Calculated properties

| Crystal | Symmetry | System | Functional | Remark | Result |
|---|---|---|---|---|---|
| Sr2AuCu | P21/m | (010) surface, 8.9 Å film | r2SCAN+SOC | doubtful: it includes the strain energy of another functional's geometry | γ_surf 0.65 J/m² |
| CaAl2Si2-type BaMg2As2 | P-3m1 | (11-20) surface, 13.4 Å film | HSE | - | γ_surf 0.71 J/m² |
| PtIrYSi2 | P4/nmm | neutral platinum-on-iridium antisite, 40-atom cell | vdW-DF | - | N(E) within ~0.4 eV of E_F 0.343 states/eV per atom |
| calcium iridate | P6322 | - | HSE | - | N(E) within ~0.4 eV of E_F 0.352 states/eV per atom |
| In2TeS4 | I4/m | - | HISS+SOC | - | calculated lowest direct band-gap energy E_dir 3.065 eV |
| ω-titanium | - | substitutional chromium dopant (11-fold site), 1 in 36 | MACE-MPA-0 (machine-learned potential) | - | substitutional energy 0.65 eV |
| cubic perovskite EuCsF3 | - | calcium substitutional on europium, 1 in 8 | GGA-PBEsol | - | substitutional energy -0.71 eV |
| Sc3O | P6322 | (11-20) surface, 13.9 Å film | r²SCAN | - | γ_surf 1.55 J/m² |